Calculated properties

With DFT (LDA), we obtain for Nb2Al3 (space group C2/m) a computed band gap of 0.0 eV.

With DFT (r2SCAN), we obtain for the (100) surface of Sc4RuCo (space group I422) (12.5 Å film) a D(E) averaged from about 0.2 eV below to about 0.2 eV above E_F of 0.750 states/eV per atom.

With PBEsol0+SOC, we obtain for the neutral point defect V_{O} (site 3 of 8) in monoclinic Sr3CaSn4O12 (space group Pm) (40-atom cell) a computed widest DOS gap near the Fermi level E_F of 2.396 eV and a computed highest occupied to lowest unoccupied eigenvalue gap of 2.396 eV.

With PBEsol+U, we obtain for the (010) surface of La2MnNiO6 (space group P21/c) (10.8 Å film) an ionization energy of 5.7 eV.